According to PBEsol, SnSi3C4 (space group Amm2) (-1.6% uniaxial strain along [100]) has an electron band mass of 0.29 mₑ.
According to SCAN, BaTiS3 (space group R3m) has a polycrystalline longitudinal sound velocity of 5.292 km/s, a S-wave velocity of the polycrystalline material of 2.894 km/s and an elastic Debye temperature θD of 339.3 K.
At the optB88-vdW level, Pb6HgZnTe8 (space group P2/m) shows an E_form of -0.4 eV/atom.
According to PBEsol, ordered Sr0.5Ca0.5GaHF4 (space group I4/mmm, No. 139) (+1% biaxial strain in the (100) plane) has a lattice parameter c of 6.680 angstrom, a density ρ of 3.716 g/cm^3, a mean nearest-neighbour (NN) spacing of 1.931 angstrom, a shortest F–neighbor distance in the first coordination shell of 1.932 angstrom, a maximum first-shell bond length around fluorine of 1.932 angstrom and a strain perpendicular to the (100) plane of -0.667 %.